Computed values

When an In atom (bonded to 6 O; 3.47 Å from the defect) at an O vacancy holding one H (charge +1; as H on metal; the missing O was bonded to 1 Ga and 2 Zn; nearest metals Ga at 1.9 Å, Zn at 2.1 Å, Zn at 2.2 Å, Zn at 3.0 Å and Ga at 3.0 Å) in a-InGaZnO4 (low density, 5.24 g/cc) is calculated with HSE06 on r²SCAN geometries (remark: such values missed their lab check, which had only other elements; a learned potential made the glass; includes a lasting rearrangement of the glass), the ¹¹⁵In quadrupolar coupling constant C_Q is 315 MHz.